Simulation summary

CsLuCd3Te5 (R3m)
functional: r2SCAN
magnetic moment: 0.00 μB/atom